Simulation summary

When Fe2OS [No. 156] is calculated with PBEsol (remark: not the ground state; doubtful), the heat of formation is -0.68 eV atom⁻¹.

We ran PBEsol on ScPb2NbO6 [No. 25] (+1.6% uniaxial strain along [010]) (remark: doubtful) and found that its electron effective mass is 0.79 m0.

We ran revPBE on Ti2MnOs [No. 225] (at 1.5 GPa) and found that its density of states N(E) averaged over approximately EF ± 0.2 eV is 0.652 states/eV per atom, its mean Fermi velocity ⟨vF⟩ is 4.295 10⁵ m/s, its spin polarization near EF is -31.02 % and its largest atomic spin magnetic moment is 0.694 μ_B.

We ran rev-vdW-DF2 on Ti4S7Se [No. 156] (on the lattice of Sn4S7Se) (remark: doubtful: the gap is so narrow that the bands may be crossed or inverted) and found that its theoretical minimum direct band gap is 0.101 eV.

When Co3NiSi8 [No. 47] (+1% uniaxial strain along [001]) is calculated with PW91, the density of states N(E) averaged over approximately EF ± 0.4 eV is 0.277 states/eV per atom.

When La4O3S3 [P2/m] is calculated with PET-MAD-S 1.6 (machine-learned potential), the volume per atom is 21.9 A^3/atom.

We ran PBEsol+U on Li2HfMoO6 [No. 148] and found that its volume per atom is 10.7 A^3/atom.

We ran PBE0@PBE on Li2PdO2 [Immm] (-1.5% uniaxial strain along [010]) and found that its theoretical minimum direct band gap is 4.509 eV.

We ran LDA on Mo3Al5 [No. 123] (+4.5% shear strain between [110] and [001]) and found that its density of states N(E) averaged over approximately EF ± 0.2 eV is 0.655 states/eV per atom, its strain energy is 7.937 meV/atom and its σ_shear is 3.874 GPa.

When TiWO5 [No. 38] is calculated with LDA, the heat of formation is -2.85 eV atom⁻¹.

When Al2PAs [P3m1] is calculated with PET-OMAD-S (machine-learned potential) (remark: without LO-TO splitting), the highest Γ-point phonon frequency is 409 cm-1.

We ran HSEsol on SrCaRu2O6 [Imm2] and found that its largest atomic spin magnetic moment is 1.452 μ_B.

We ran PBEsol on Ni3CuIn2 [No. 187] (at 12 GPa) and found that its volume per atom is 12.8 A^3/atom.

We ran r2SCAN+SOC on Ga4Sb3P [No. 215] (remark: doubtful) and found that its density of states N(E) averaged over approximately EF ± 0.2 eV is 0.012 states/eV per atom.

We ran PBE+D3(BJ) on W2SeTe3 [P3m1] (at 4.5 GPa) and found that its cell length a is 3.383 Å, its unit cell dimension c is 13.04 Å, its ρ is 10.66 g cm⁻³, its nearest-neighbor distance averaged over all atoms is 2.644 Å, its minimum distance from W to its nearest neighbors is 2.537 Å and its longest W–X distance (X = first-shell neighbor) is 2.705 Å.

When CsNiBO3 [No. 19] is calculated with PBE+U, the heat of formation is -2.09 eV atom⁻¹.

We ran PET-OMAD-S (machine-learned potential) on ScInN2 [No. 166] (-1.2% biaxial strain in the (0001) plane) and found that its volume per atom is 11.6 A^3/atom.

We ran r2SCAN+D3(BJ)-ATM on gallium monosulfide (GaS) [No. 216] and found that its density of states N(E) averaged over approximately EF ± 0.2 eV is 0.786 states/eV per atom, its mean Fermi velocity ⟨vF⟩ is 3.858 10⁵ m/s and its energy difference ΔE with respect to the R-3m phase is 587.8 meV/atom.

We ran PBE on α-diplatinum silicide (+1% uniaxial strain along [001]) and found that its frequency of the lowest Γ-point optical mode (negative values denote imaginary frequencies) is 123.2 cm-1.

We ran PBEsol on Y3ScO6 [No. 146] (+0.5% biaxial strain in the (10-10) plane) and found that its cell length a is 5.636 Å, its unit cell dimension c is 14.76 Å, its ρ is 4.981 g cm⁻³, its nearest-neighbor distance averaged over all atoms is 2.160 Å, its minimum distance from O to its nearest neighbors is 2.094 Å and its longest O–X distance (X = first-shell neighbor) is 2.346 Å.

When Ba2TiSnO6 [Fm-3m] is calculated with PBE+U, the theoretical energy band gap is 2.52 eV.

When Ge4SSe3 [No. 2] is calculated with LDA, the hole eff. mass (directional harmonic avg.) is 1.203 m0.

When Ba3NBi [P63/mmc] is calculated with PBE, the frequency of the lowest Γ-point optical mode (negative values denote imaginary frequencies) is 24.97 cm-1.

When CuMnP [P4/nmm] (+1.2% uniaxial strain along [100]) is calculated with PBE, the theoretical energy band gap is 0.00 eV.